Computed values

AuNb8 (101) (I4/mmm, no. 139), 6.4 Å film
functional: PBEsol
γ_surf: 2.62 J/m²

GaRu4Zr3 (R-3m, no. 166), Sn_Ga, 1 in 4
functional: r2SCAN+SOC
energy of substitution: 0.02 eV

CoPtCuAl5 (P4mm), (110) surface, 4.0 Å film
functional: HSE12s
net magnetization: 0.26 μ_B/atom

ScLaSe2 (11-20) (R-3m, no. 166), 7.9 Å film
functional: HSE12s
workfunction: 2.67 eV